## GeAs₂Te₄ (#166), gold on the arsenic site, site fraction 1/8
LDA results
calculated gap between filled and empty levels: 0.000 eV

## GaAlLi₂TeSe₃ (#1)
HSE06 results
remark: doubtful: it includes the strain energy of another functional's geometry
energy of mixing from Li2AlGaTe4 and Li2AlGaSe4 in the Pc structure: 10.22 meV/atom

## WTa₂Se₄Te₂ (#156), iodine on the selenium site (site 2 of 4), site fraction 1/16
LDA results
remark: doubtful: it includes the strain energy of another functional's geometry
substitution energy: -0.4 eV

## AuPd₉Co₂ (#123), manganese on the cobalt site, site fraction 1/8
PBEsol results
substitution energy: -1.0 eV

## MgKSbCl₆ (#149), (11-20)-oriented surface, 6.7 Å slab
HSE06 results
calculated smallest direct gap: 4.844 eV

## BiCaS₂Br (#12)
MACE-MPA-0 (machine-learned potential) results
formation energy: -1.3 eV/atom

## AgTl2CrCl6 (C2/m), (010) surface, 13.8 Å film
PBEsol results
mean distance to the nearest neighbour: 2.515 Å
distance between the film's outermost nuclei: 13.55 Å
shortest distance between two atoms: 2.273 Å

## BiPdTi₆ (#200), neutral missing bismuth atom, 32-atom supercell
PBEsol+DMFT results
largest lasting moment of a d shell in the paramagnet: 0.238 μB
largest instantaneous moment of a d shell: 1.693 μB

## WGeAs (#12), neutral native germanium interstitial, 36-atom supercell
LDA results
calculated gap between filled and empty levels: 0.000 eV

## Ni₄ZrHf₂Sb₄ (#121), neutral native antimony interstitial, 33-atom cell, chemical potentials of the pure elements
r2SCAN results
formation energy: 2.3 eV

## Pd₂Sr₂Ba (#36), (100)-oriented surface, 6.7 Å slab
r2SCAN results
surface energy: 0.6 J/m2

## Sn₆PdPt₂ (#164), (10-10)-oriented surface, 11.8 Å slab
PBEsol results
density of states within about 0.2 eV of the Fermi level: 0.479 states/eV per atom

## Pt₂CoRh (#166), (11-20)-oriented surface, 9.4 Å slab
HSE06 results
remark: doubtful: the cells may be in different spin or electronic states, so their differences needn't come from the stated change
density of states within about 0.2 eV of the Fermi level: 0.386 states/eV per atom
spin polarisation near the Fermi level: -47.26 %

## NaLiSeO4 (I-4), (100) surface, 10.5 Å film
r2SCAN results
ionization potential: 7.8 eV

## In₃PSb₂ (#164), (11-20)-oriented surface, 6.0 Å slab
HSE06 results
remark: doubtful: it includes the strain energy of another functional's geometry
surface energy: 0.5 J/m2

## Ni₃IrZr₂Si₄ (#115)
r2SCAN+SOC results
density of states within about 0.4 eV of the Fermi level: 0.381 states/eV per atom

## BaPt2Ga2 (P4/nmm), (100) surface, 8.9 Å film
r2SCAN+D3(BJ)+SOC results
density of states within about 0.2 eV of the Fermi level: 0.447 states/eV per atom

## Co₄MgGe₆ (#121), (001)-oriented surface, 12.9 Å slab
HSE06 results
remark: doubtful: it includes the strain energy of another functional's geometry
surface energy: 1.6 J/m2

## americium(III) oxybromide (AmOBr) (#129), neutral copper interstitial, 24-atom supercell
LDA+U results
remark: doubtful
density of states within about 0.4 eV of the Fermi level: 0.262 states/eV per atom
spin polarisation near the Fermi level: 100 %

## alpha-PbO2-type SnO2 (Pbcn), Be substituting for Sn, 1 in 8
PBEsol results
substitution energy: 3.6 eV

## Ru₂Ca₂O₇ (#141), selenium on the ruthenium site, site fraction 1/8
BEEF-vdW results
density of states within about 0.4 eV of the Fermi level: 0.710 states/eV per atom

## ZnMgSr, film with its surfaces parallel to the (001) planes, around 8 Å in thickness, indices relative to the ordered structure's axes, outermost Sr exchanged for Eu
LDA+U+SOC results
density of states within about 0.2 eV of the Fermi level: 0.792 states/eV per atom
largest spin moment on one atom: 6.752 μB
largest orbital moment on one atom, in size: 0.013 μB

## Ni₅S₇O (#8)
r2SCAN results
remark: doubtful: the cell and its end members may not have kept one structure
energy of mixing from Ni5O8 and Ni5S8 in the C2/m structure: 53.62 meV/atom

## ZnCu₃Ca₂Ge₄ (#115), neutral missing copper atom (5-fold site), 30-atom cell, chemical potentials of the pure elements
PBEsol results
formation energy: 0.8 eV